Compound, Symmetry, System, Method, Remark, Result
amorphous oxide with a metal composition of In:Ga:Zn = 1:4:1, -, "O atom (bonded to 3 Ga; 2.84 Å from the defect) at interstitial H (charge -1; as H on metal; nearest metals Ga at 1.6 Å, Zn at 2.4 Å, Ga at 2.8 Å, Zn at 2.9 Å and Ga at 3.0 Å)", HSE06 on r2SCAN geometries, "such values missed their lab check; a learned potential made the glass; usually not the lowest form at this charge; the sign means little, as η is near 1", ¹⁷O quadrupolar coupling constant C_Q 4.06 MHz
amorphous Ga-Zn oxide (Ga:Zn = 1:2), -, "Ga atom (bonded to 4 O; 3.83 Å from the defect) at an O vacancy with one H 3.8 Å away (charge -1; as H on metal; the missing O was bonded to 2 Ga and 1 Zn; the metals nearest to the vacant site are Zn at 1.7 Å, Ga at 1.8 Å, Zn at 2.1 Å, Zn at 2.4 Å and Zn at 2.8 Å)", HSE06 on r2SCAN geometries, "such values missed their lab check; a learned potential made the glass; metals trap two of the electrons, and in HSE06 such forms are almost never as stable as charge +1", ⁷¹Ga quadrupole coupling C_Q (eQV_zz/h) -7.3 MHz
amorphous oxide with a metal composition of In:Ga:Zn = 2:1:1, -, "In atom (neighbours O at 2.07, 2.09, 2.15, 2.17 and 2.24 Å; nearest metal Ga at 3.14 Å; 3.64 Å from the defect) at an O vacancy (charge +2; the missing O was bonded to 2 Ga and 1 Zn; nearest metals Ga at 1.8 Å, Zn at 1.9 Å, Ga at 2.7 Å, Ga at 2.7 Å and Ga at 3.4 Å)", LAK on r2SCAN geometries, "such values missed their lab check, which had only other elements; a learned potential made the glass", ¹¹⁵In quadrupolar coupling constant C_Q -162 MHz; asymmetry parameter η of the electric field gradient tensor 0.61
"layered hexagonal GaN co-doped with 4.17 cat% Be and 4.17 cat% Sn, held flat", -, "stress-free, one quasi-random Ga44Be2Sn2N48 cell", r2SCAN+rVV10, -, mean atomic charge of Ga from Bader analysis 1.70 e; mean atomic charge of Be from Bader analysis 1.74 e; mean atomic charge of Sn from Bader analysis 2.16 e; mean atomic charge of N from Bader analysis -1.72 e
SiH3SiH2SiH2 adsorbed on the Si-terminated Mo3Si(110) surface pre-covered by 5.9 I nm⁻², -, 1.35 nm² cell, rev-vdW-DF2, this method missed its lab check on clean surfaces, "E_f (vs. SiH4(g), H2(g)) 0.22 eV"
Ru(CO)2 on O/Ru(0001) at an O precoverage of 9.8 atoms/nm², -, 1.02 nm² cell, r2SCAN+rVV10//rev-vdW-DF2, the same calculation in rev-vdW-DF2 missed its lab check on clean surfaces; a ligand is bound by another atom than usual, change in adsorption energy relative to the clean surface (positive = weaker binding) 1.06 eV
Si on Hf's site near the interface of Hf0.5Zr0.5O2/SiO2 on Si(001), -, "0.8 Å into the amorphous SiO2 from interface 2, the first interface of SiO2 with Hf0.5Zr0.5O2, at a site bonded to 5 O", TASK, one site in one model; a metastable level in HSE06; the same calculation in HSE06 missed its lab check, (-1/-2) charge transition level above the Si VBM 0.95 eV
an extra Ni atom in amorphous Nb2O5, -, mean over cells' lowest sites, r2SCAN+rVV10 on r2SCAN geometries, not checked against measurements; a learned potential made the glass; charge or spin leaves the guest in some cells; an electronic state is unsure, (+2/0) defect level above the top of the valence band 2.82 eV
the aqueous cleavage of the Si-Cl bond of Si(SiH3)3-Cl (a cluster model of silicon after a halogen's etch) by OH⁻, -, "no further explicit waters, etchant at 1 mol/L, direct path with no adduct", PBE0-D3(BJ)/SMD//B3LYP-D4, "this method missed its lab check; with so few waters the separated reactants lie too high, so the etchant seems too reactive", "G(reactant complex) − G(separated reactants) at 25 °C 19.2 kJ/mol; relative Gibbs energy of the post-reaction complex (25 °C, separated reactants as zero) -123.5 kJ/mol"
gas-phase dissociative electron attachment e⁻ + GeH(NMe2)2 → Ge(NMe2)2 + H⁻, -, -, CCSD(T)//ωB97X-D3(BJ), not checked against measurements, thermochemical threshold at 0 K 0.56 eV
hydroxylated (101) face of α-cristobalite SiO2 with 4.9 OH nm⁻² present as single silanols, -, "band of the bend of OH bonded to Si (mixed with the motion of the slab's own bonds; the 3rd highest in wavenumber of 3 such; one mode per cell) at the reacting site after the step Ge-O-H* + HfCl4 → Ge-O-HfCl3* + HCl (earlier: GeCl4 binds at O-H and loses Cl as HCl, then H2O replaces the grafted group's Cl with OH, releasing HCl (three times)), 1.6 nm² cell", rev-vdW-DF2, "not checked against measurements; the product may have lower forms; less sure, as it couples to atoms that were held", IR intensity per cell with the field normal to the surface 62 km/mol
amorphous ZrF4, -, "reaction Zr* + 4 F* + 4 CH3OH(g) → Zr vacancy + Zr(OCH3)4(g) + 4 HF(g) at a top Zr atom (originally bonded to 6 F), 1.39 nm² cell", ωB97M-V//r2SCAN+rVV10, r2SCAN+rVV10 missed its lab check on which materials etch; one site of one small amorphous model, ΔE_rxn per atom removed (overall reaction) 4.82 eV
bilayer of BiTeCl (Te-Bi-Cl from the bottom) on BiTeCl (Cl-Bi-Te from the bottom) in AcB AcB stacking, -, "sites lettered from the bottom, anions in capitals", optB86b-vdW, not checked against measurements; sensitive to the choice of valence shells, energy relative to AcB CbA stacking -16.28 meV per unit cell; vertical distance between the nearest atomic planes of adjacent layers 3.091 Å
zircon-type hafnium(IV) silicate, -, "pair made of substitutional Al on the Si site and substitutional Ti on the Hf site, charge +1, spin 1, about C1 symmetry, nucleus: Hf with 8 O at 2.05 to 2.29 Å, 2.2 Å from the atom with the most spin", HSE06, hardly checked against measurements for such a metal; the isotropic part lacks core polarization, smallest-magnitude principal value of the ¹⁷⁷Hf hyperfine tensor -6.56 MHz; hafnium-177 hyperfine interaction tensor eigenvalue with the middle absolute value -6.76 MHz; hafnium-177 hyperfine interaction tensor eigenvalue farthest from zero -7.83 MHz
cobalt at the Σ17 (410)[001] symmetric tilt grain boundary in fcc copper, -, "substituting for Cu, 1.26 solute atoms per nm²", PBEsol, -, μ(Co solute) 1.68 Bohr magnetons
diffusion of the interstitial F in bulk θ-CuAl2, -, -, r²SCAN, this method missed its lab check, migration energy (E_m) 0.26 eV
bare (001) surface of C54-TiSi2, -, "Br atom (bonded to Ti, and to Ti of the surface; Br-Ti 2.87 Å, Br-surface Ti 2.71 Å; one of 2 alike) of intact adsorbed TiBr4, coverage 0.64 per nm²", r2SCAN ΔSCF on r2SCAN+rVV10 geometries, "its lab check passed, but had no case like this; the thin slab distorts; the surface is metastable, as it has a lower form; partly dissociated, with a bond stretched by over 18%", "Br 3d5/2 core-level binding energy (CLBE, Fermi-level reference, aligned to one measured peak) 68.96 eV"
wurtzite ZnO, P63mc, "Na on Zn's site next to Na on Zn's site, charge -1, spin 1/2, about Cs symmetry, nucleus: Zn with 4 O at 1.92 to 1.99 Å, 3.08 Å from the atom with the most spin", HSE06, the isotropic part lacks core polarization, a_iso(⁶⁷Zn) -2.84 MHz; ⁶⁷Zn dipolar hyperfine coupling T (A∥ = a_iso + 2T) -0.13 MHz
"HCl-adsorbed anatase TiO2(001) (10.9 HCl/nm², initially bare)", -, "removal of one surface atom as TiCl4(g), 1.28 nm² cell", rev-vdW-DF2//r2SCAN+rVV10, "not checked against measurements; a rebuilt layer, which a real surface needn't reach; an upper bound; the starting surface has a lower form", "ΔE_removal at the most favorable site found, with any ligands drawn from the surface 0.71 eV"
free-standing (101) slab of tetragonal (P42/nmc) Hf0.5Zr0.5O2 with 6 cation layers, -, "indexed on a 3.6 × 3.6 × 5.2 Å cell, Hf and Zr in alternate planes, with 2 H2O taken up on each face, doped with 2 N for O and 1 O vacancy per 45 Å² cell, dopants in the second cation layer at the face with the higher vacuum level before doping", r2SCAN+rVV10, not checked against measurements; includes a lasting rearrangement of the host; sensitive to the arrangement of H, "vacuum-level offset relative to its undoped value (high-E_vac face minus low-E_vac face, labelled prior to doping) -1.10 eV"
"bare Ge(100), with buckled dimers (p(2×2))", -, "surface Ge atom (bonded to 3 Ge, and to Al of the adsorbate; 0.2 Å below the adsorbate-free surface's top heavy atom) beside intact adsorbed AlEt3, coverage 0.78 per nm²", HSE06 ΔSCF on r2SCAN+rVV10 geometries, "its lab check passed, but had no case like this; a 3p hole stands in for the 3d one; at best metastable, as a reacted form is lower", "Ge 3d5/2 core ionization energy (relative to the vacuum level of the surface with no adsorbate, calibrated using one experimental peak) 33.46 eV; XPS chemical shift of Ge 3d5/2 from the substrate component -0.36 eV"
cyclo-C(CH2CH3)CH2CH2CHCH adsorbed on Rh(100), -, -, optB88-vdW//rev-vdW-DF2, the same calculation in rev-vdW-DF2 missed its lab check, "E_f (vs. CH4(g), H2(g)) 4.39 eV"
a free-standing (-111) film of 6 cation layers cut from monoclinic (P21/c) ZrO2, -, "with 2 H2O taken up on each face, doped with 2 La for Zr and 1 O vacancy per 44 Å² cell, dopants in the second cation layer", r2SCAN on r2SCAN+rVV10 geometries, not checked against measurements, "E_sol (from h-La2O3, releasing m-ZrO2) 0.715 eV per La"
isolated Ge adatom on an unsupported hBN monolayer, -, -, r2SCAN+rVV10, not checked against measurements, binding energy of the free neutral atom to the sheet (positive if bound) 0.67 eV
C, Fd-3m, "Ge on C's site next to Mg on C's site, charge +1, spin 1/2, about Cs symmetry, nucleus: C with 4 C at 1.49 to 1.54 Å, 2.42 Å from the atom with the most spin", HSE06, -, smallest-magnitude principal value of the ¹³C hyperfine tensor 3.47 MHz; ¹³C hyperfine principal value A_2 (intermediate in magnitude) 3.87 MHz; A(¹³C) principal value (largest in magnitude) 11.3 MHz; core contribution to A_iso(¹³C) -2.43 MHz
tetragonal (P42/nmc) Hf0.5Zr0.5O2 with Sc on 9.38% of the cation sites and V on 9.38% of the cation sites, -, "stress-free, one quasi-random Hf13Zr13Sc3V3O64 cell", HSE06, "not checked against measurements; the tetragonal cell is distorted, and is tetragonal only on average", ε_∞ (mean) 4.66
amorphous Ga2O3, -, "O atom (bonded to 4 Ga at 1.91 to 2.11 Å), defect-free, quenched sample 7", r²SCAN, such values missed their lab check; a learned potential made the glass, ¹⁷O quadrupolar coupling constant C_Q 2.15 MHz; asymmetry parameter η of the electric field gradient tensor 0.45
one N atom on free-standing monolayer 1H-WS2 with one S vacancy in the upper face, -, at the transition state for passing through, HSE06-D3(BJ) on r2SCAN+rVV10 geometries, a lower path may be missing, "net spin moment 1 Bohr magnetons; magnitude of the largest atomic moment opposing the main one, in its PAW sphere 0.09 Bohr magnetons; max. local moment magnitude (PAW sphere) 0.52 Bohr magnetons; calculated electronic bandgap at the Gamma point (periodic sheet, 80 atoms) 1.05 eV"
polar orthorhombic (Pca21) HfO2 with Y on 6.25% of the cation sites and compensating vacancies on 1.56% of the O sites, -, "(111) film at -1% biaxial strain, one quasi-random Hf30Y2O63 cell, uniform polarization reversal with oxygen crossing the cation planes, through Pbcm", HSE06 on r2SCAN+rVV10 geometries, not checked against measurements, ΔE_sw (switching barrier) 185.3 meV per formula unit
"free-standing ZrO2 slab (parent phase: monoclinic P21/c, orientation: (-101), cation layers: 8)", -, with 3 NH3 taken up on each face per 35 Å² cell, r2SCAN+rVV10, not checked against measurements; sensitive to the arrangement of H; the k-mesh can miss a band edge, bulk-referenced electron affinity (average of the two surfaces) 0.21 eV
atomic oxygen adsorbed as a layer on Al/Ru-terminated RuAl(110), -, 1.01 nm² cell, rev-vdW-DF2, "the surface itself rearranges; lies above a mixture of thinner and denser layers in rev-vdW-DF2; may be far too high, as forms that rebuild the surface were set aside", work function at a coverage of 13.8 per nm² 5.63 eV; average net Bader charge on each adsorbate at 13.8 nm^-2 -1.38 e
amorphous In-Ga oxide (In:Ga = 1:2), -, "O atom (bonded to 1 In and 2 Ga; 3.18 Å from the defect) at an O vacancy holding one H (charge +1; as H on metal; the missing O was bonded to 2 In and 1 Ga; nearest metals Ga at 1.9 Å, In at 2.7 Å, Ga at 3.0 Å, Ga at 3.2 Å and In at 3.2 Å)", HSE06 on r2SCAN geometries, such values missed their lab check; a learned potential made the glass, ¹⁷O quadrupolar coupling constant C_Q 4.16 MHz